First-principles data

Formula & System & Method & Remark & Result \\
\hline
amorphous Ga2O3 & Ga atom (neighbours O at 1.84, 1.98, 1.98 and 2.01 Å; H at 1.60 Å; nearest metal Ga at 2.92 Å; 1.6 Å from the defect) at an O vacancy holding two H (charge 0; as two H on metals; the missing O was bonded to 3 Ga; nearest metals Ga at 1.6 Å, Ga at 1.8 Å, Ga at 2.7 Å, Ga at 2.8 Å and Ga at 3.4 Å) & LAK on r2SCAN geometries & such values missed their lab check; a learned potential made the glass & ⁷¹Ga NMR quadrupolar coupling parameter C_Q 4.7 MHz; asymmetry parameter η of the electric field gradient tensor 0.71 \\
InGaZnO$_{4}$ in a low-density amorphous state at 5.53 g/cm³ & Ga atom (bonded to 4 O at 1.79 to 1.85 Å), quenched structure 1, no defects & r2SCAN & such values missed their lab check; a learned potential made the glass & ⁷¹Ga NMR quadrupolar coupling parameter C_Q -10.6 MHz; asymmetry parameter η of the electric field gradient tensor 0.46 \\
amorphous oxide with a metal composition of In:Ga:Zn = 1:3:2 & Ga atom (neighbours O at 1.81, 1.83 and 1.84 Å; H at 1.68 Å; nearest metal Ga at 2.86 Å; 1.68 Å from the defect) at an O vacancy holding two H (charge +2; as one H on metal and a hydroxyl; the missing O was bonded to 2 Ga and 1 Zn; nearest metals Ga at 1.9 Å, Ga at 2.0 Å, Zn at 2.9 Å, Ga at 3.3 Å and Ga at 3.3 Å) & LAK on r2SCAN geometries & such values missed their lab check; a learned potential made the glass & ⁷¹Ga NMR quadrupolar coupling parameter C_Q 13.9 MHz; asymmetry parameter η of the electric field gradient tensor 0.80 \\
amorphous oxide with a metal composition of In:Ga:Zn = 2:2:1 & Ga atom (bonded to 6 O at 1.95 to 2.05 Å), quenched structure 7, no defects & LAK on r2SCAN geometries & such values missed their lab check; a learned potential made the glass; the sign means little, as η is near 1 & ⁷¹Ga NMR quadrupolar coupling parameter C_Q -5.2 MHz \\
amorphous GaZnO_x (Ga/Zn = 2/1) & Ga atom (bonded to 4 O at 1.81 to 1.87 Å), quenched structure 2, no defects & r2SCAN with semicore states & such values missed their lab check; a learned potential made the glass & ⁷¹Ga NMR quadrupolar coupling parameter C_Q 17.3 MHz \\
amorphous In-Ga-Zn oxide (In:Ga:Zn = 1:1:4) & Ga atom (bonded to 4 O; 3.64 Å from the defect) at an O vacancy holding two H (charge 0; as two H on metals; the missing O was bonded to 4 Zn; nearest metals Zn at 1.9 Å, Zn at 2.0 Å, Zn at 2.1 Å, Zn at 2.1 Å and Zn at 3.7 Å) & LAK on r2SCAN geometries & such values missed their lab check; a learned potential made the glass; includes a lasting rearrangement of the glass & ⁷¹Ga NMR quadrupolar coupling parameter C_Q 22.0 MHz \\
amorphous oxide with a metal composition of In:Ga:Zn = 2:1:1 & Ga atom (bonded to 4 O at 1.82 to 1.89 Å), quenched structure 3, no defects & LAK on r2SCAN geometries & such values missed their lab check; a learned potential made the glass & ⁷¹Ga NMR quadrupolar coupling parameter C_Q 8.2 MHz \\
amorphous GaZnO_x (Ga/Zn = 5/1) & Ga atom (neighbours O at 1.84, 1.87 and 1.88 Å; H at 1.52 Å; nearest metal Zn at 2.94 Å; 1.52 Å from the defect) at an O vacancy holding one H (charge -1; as H on metal; the missing O was bonded to 3 Ga; nearest metals Ga at 1.5 Å, Ga at 1.7 Å, Ga at 2.1 Å, Ga at 3.2 Å and Ga at 3.4 Å) & r2SCAN & such values missed their lab check; a learned potential made the glass; metals trap two of the electrons, and in HSE06 such forms are almost never as stable as charge +1 & ⁷¹Ga NMR quadrupolar coupling parameter C_Q -23.6 MHz; asymmetry parameter η of the electric field gradient tensor 0.52 \\
amorphous InGaO_x (In/Ga = 1/5) & Ga atom (bonded to 5 O at 1.83 to 2.04 Å), quenched structure 2, no defects & HSE06 on r2SCAN geometries & such values missed their lab check; a learned potential made the glass & ⁷¹Ga NMR quadrupolar coupling parameter C_Q -18.3 MHz \\
amorphous oxide with a metal composition of In:Ga:Zn = 1:1:2 & Ga atom (bonded to 4 O at 1.83 to 1.87 Å), quenched structure 6, no defects & r2SCAN & such values missed their lab check; a learned potential made the glass & ⁷¹Ga NMR quadrupolar coupling parameter C_Q -15.1 MHz; asymmetry parameter η of the electric field gradient tensor 0.71 \\
amorphous GaZnO_x (Ga/Zn = 1/2) & Ga atom (bonded to 4 O; 3.51 Å from the defect) at interstitial H (charge -1; as H on metal; nearest metals Zn at 1.7 Å, Zn at 1.7 Å, Zn at 2.6 Å, Ga at 2.6 Å and Zn at 3.4 Å) & r2SCAN & such values missed their lab check; a learned potential made the glass; usually not the lowest form at this charge & ⁷¹Ga NMR quadrupolar coupling parameter C_Q -12.6 MHz; asymmetry parameter η of the electric field gradient tensor 0.50 \\
amorphous oxide with a metal composition of In:Ga:Zn = 3:1:1 & Ga atom (bonded to 4 O; 2.92 Å from the defect) at interstitial H (charge -1; as a hydroxyl; nearest metals In at 2.7 Å, In at 2.8 Å, In at 2.9 Å, Ga at 2.9 Å and Zn at 3.1 Å) & LAK on r2SCAN geometries & such values missed their lab check; a learned potential made the glass; it may ionize in a larger cell; metals trap two of the electrons, and in HSE06 such forms are almost never as stable as charge +1; includes a lasting rearrangement of the glass & ⁷¹Ga NMR quadrupolar coupling parameter C_Q -11.2 MHz \\
amorphous In-Ga-Zn oxide (In:Ga:Zn = 4:2:3) & Ga atom (bonded to 5 O; 3.78 Å from the defect) at an O vacancy holding one H (charge -1; as H on metal; the missing O was bonded to 2 In and 1 Ga; nearest metals In at 1.9 Å, In at 2.1 Å, Ga at 2.9 Å, In at 3.1 Å and Ga at 3.2 Å) & r2SCAN & such values missed their lab check; a learned potential made the glass; it may ionize in a larger cell; metals trap two of the electrons, and in HSE06 such forms are almost never as stable as charge +1; includes a lasting rearrangement of the glass; the sign means little, as η is near 1 & ⁷¹Ga NMR quadrupolar coupling parameter C_Q -20.4 MHz; asymmetry parameter η of the electric field gradient tensor 0.94 \\
amorphous InGaO_x (In/Ga = 1/2) & Ga atom (bonded to 5 O at 1.84 to 2.13 Å), quenched structure 1, no defects & r2SCAN & such values missed their lab check; a learned potential made the glass & ⁷¹Ga NMR quadrupolar coupling parameter C_Q -16.4 MHz; asymmetry parameter η of the electric field gradient tensor 0.44 \\
amorphous oxide with a metal composition of In:Ga:Zn = 1:2:1 & Ga atom (bonded to 4 O; 2.64 Å from the defect) at an O vacancy (charge +2; the missing O was bonded to 2 In and 1 Ga; nearest metals In at 2.4 Å, Ga at 2.6 Å, Ga at 2.8 Å, In at 3.0 Å and Ga at 3.2 Å) & LAK on r2SCAN geometries & such values missed their lab check; a learned potential made the glass & ⁷¹Ga NMR quadrupolar coupling parameter C_Q 20.6 MHz \\
amorphous InGaO_x (In/Ga = 3/1) & Ga atom (neighbours O at 1.80, 1.83, 1.86 and 2.10 Å; nearest metal In at 2.92 Å; 3.09 Å from the defect) at an O vacancy (charge +2; the missing O was bonded to 2 In and 1 Ga; nearest metals In at 2.5 Å, In at 2.6 Å, Ga at 2.9 Å, Ga at 3.1 Å and In at 3.5 Å) & r2SCAN & such values missed their lab check; a learned potential made the glass & ⁷¹Ga NMR quadrupolar coupling parameter C_Q 30.3 MHz; asymmetry parameter η of the electric field gradient tensor 0.52 \\
amorphous InGaO_x (In/Ga = 1/1) & Ga atom (bonded to 4 O at 1.83 to 1.91 Å), quenched structure 1, no defects & r2SCAN with semicore states & such values missed their lab check; a learned potential made the glass & ⁷¹Ga NMR quadrupolar coupling parameter C_Q 38.1 MHz \\
amorphous oxide with a metal composition of In:Ga:Zn = 1:4:1 & Ga atom (bonded to 5 O at 1.88 to 2.06 Å), quenched structure 1, no defects & LAK on r2SCAN geometries & such values missed their lab check; a learned potential made the glass & ⁷¹Ga NMR quadrupolar coupling parameter C_Q 26.5 MHz \\
amorphous GaZnO_x (Ga/Zn = 1/1) & Ga atom (neighbours O at 1.83, 1.83, 1.84 and 1.87 Å; nearest metal Zn at 3.10 Å; 2.27 Å from the defect) at interstitial H (charge +1; as a hydroxyl; nearest metals Ga at 2.3 Å, Zn at 2.3 Å, Ga at 2.4 Å, Ga at 2.6 Å and Zn at 2.8 Å) & LAK on r2SCAN geometries & such values missed their lab check; a learned potential made the glass & ⁷¹Ga NMR quadrupolar coupling parameter C_Q 4.7 MHz; asymmetry parameter η of the electric field gradient tensor 0.62 \\
amorphous oxide with a metal composition of In:Ga:Zn = 2:1:2 & Ga atom (neighbours O at 1.85, 1.91, 1.94 and 1.96 Å; H at 1.69 Å; nearest metal Ga at 2.85 Å; 1.69 Å from the defect) at interstitial H (charge -1; as H on metal; nearest metals Ga at 1.7 Å, In at 1.9 Å, In at 3.0 Å, Ga at 3.0 Å and In at 3.2 Å) & LAK on r2SCAN geometries & such values missed their lab check; a learned potential made the glass; usually not the lowest form at this charge & ⁷¹Ga NMR quadrupolar coupling parameter C_Q 9.7 MHz; asymmetry parameter η of the electric field gradient tensor 0.10 \\
amorphous oxide with a metal composition of In:Ga:Zn = 3:1:2 & Ga atom (bonded to 4 O; 3.76 Å from the defect) at an O vacancy holding one H (charge +1; as H on metal; the missing O was bonded to 4 In; nearest metals In at 2.0 Å, In at 2.3 Å, In at 2.4 Å, In at 2.4 Å and In at 3.4 Å) & LAK on r2SCAN geometries & such values missed their lab check; a learned potential made the glass; the structure isn't a minimum in HSE06; includes a lasting rearrangement of the glass & ⁷¹Ga NMR quadrupolar coupling parameter C_Q -17.4 MHz \\
amorphous In-Ga-Zn oxide (In:Ga:Zn = 2:1:3) & Ga atom (bonded to 5 O at 1.88 to 2.01 Å), defect-free, quenched sample 1 & HSE06 on r2SCAN geometries & such values missed their lab check; a learned potential made the glass & ⁷¹Ga NMR quadrupolar coupling parameter C_Q 22.7 MHz \\